compound & space group & case & theory & remark & result \\
\hline
LiTaO3 & R3c & LiNbO3-type structure, in compression along [0001], other stresses relaxed & DFT (r2SCAN) & past the first instability in r2SCAN & length of the most stretched Ta–O bond at 14% compressive strain 2.012 Å; length of the most stretched Ta–O bond at 16% compressive strain 2.009 Å; length of the most stretched Ta–O bond at 18% compressive strain 2.009 Å; length of the most stretched Ta–O bond at 20% compressive strain 2.011 Å; length of the most stretched Ta–O bond at 22% compressive strain 2.019 Å; length of the most stretched Ta–O bond at 24% compressive strain 2.034 Å \\
the gas-phase dissociative ionization e⁻ + SiHClBrI → SiHClBr + I⁺ + 2 e⁻ & - & - & B2GP-PLYP-D3(BJ)//ωB97X-D3(BJ) & not checked against measurements & thermochemical threshold Eth(0 K) 13.35 eV \\